KBiO3 [R-3c] by PBE (remark: doubtful: the gap is so narrow that the bands may be crossed or inverted) => computed bandgap energy 0.08 eV; vs measured: KBiO3 (phase not stated): band gap 2.04 eV
GaBiS$_{3}$, isolated sheet by LDA => VBM depth below vacuum 6.14 eV
ordered Ta$_{0.5}$Nb$_{0.5}$Sn$_{2}$Se$_{6}$, isolated sheet by PET-MAD-S 1.6 (machine-learned potential) => mixing enthalpy ΔH$_{mix}$ with respect to NbSn$_{2}$Se$_{6}$ and TaSn$_{2}$Se$_{6}$ in the same 2D structure -0.499 meV/atom
rhombohedral CSi$_{3}$ [R3m] by optB86b-vdW (remark: doubtful) => DOS near E$_{F}$ (about ±0.4 eV) 0.206 states/eV per atom